the tetragonal polymorph of HfO2 (P42/nmc) with 6.25% of its cation sites taken by Ba and 6.25% by W (no applied stress, one SQS realization with cell contents Hf28Ba2W2O64) was studied in r2SCAN+rVV10 (remark: the tetragonal cell is distorted, and is tetragonal only on average), where its mean Born effective charge of Ba equals 2.87 e, its mean Born effective charge of Hf equals 5.26 e, its mean Born effective charge of W equals 6.32 e and its mean Born effective charge of O equals -2.59 e.